compound, symmetry, functional, result
half-Heusler ScRhTe, -, r²SCAN+rVV10, cell volume per atom 20.4 Å3/atom
K2MgH4, I4/mmm, the RPA on formation and cohesion (on r²SCAN's orbitals), ΔE_f^RPA -0.36 eV/atom
half-Heusler NbCoSn, -, r²SCAN, E_f -0.30 eV/atom
NiHf2N2, "P-3m1, trigonal", r²SCAN, cell volume per atom 14.3 Å3/atom